First-principles data

Hf5N4 (space group I4/m) was studied in DFT (r2SCAN), where its wavelength (dip in reflectance) equals 700 nm and its reflectance (dip in reflectance) equals 57 %.
Within r²SCAN+U, thortveitite-type Mn2P2O7 (space group C2/m) is found to have a mean spins with what they induce (Mn) of 5 μB.
La6P2Se3S (space group C2/m) was studied in r²SCAN+rVV10, where its wavelength (dip in reflectance) equals 650 nm and its reflectance (dip in reflectance) equals 7 %.
Within DFT (r2SCAN), Nb7Ga3 (space group C2/m) is found to have a colour CIELAB (L*) of 81, a colour CIELAB (a*) of 0.00, a colour CIELAB (b*) of 2 and a colour CIELAB (C*) of 2.
Within DFT (r2SCAN), Mg4In2Bi (space group I-42d) is found to have a volume of 25.1 Å³ per atom.
Ca2Al(OH)6I·2H2O (space group P1) was studied in r²SCAN+rVV10, where its mean Bader basin volume (Ca) equals 11.6 Å³, its mean Bader basin volume (Al) equals 3.2 Å³, its mean Bader basin volume (O) equals 16.7 Å³, its mean Bader basin volume (H) equals 3.0 Å³ and its mean Bader basin volume (I) equals 51.3 Å³.
Within DFT (r2SCAN), ZrNbO4 (space group I41md) is found to have a mean interband ε2 from 800 to 2500 nm of 9.3.
Within DFT (r2SCAN), PrPt2 (space group Fd-3m) is found to have a states at the Fermi level of 0.26 per eV per atom.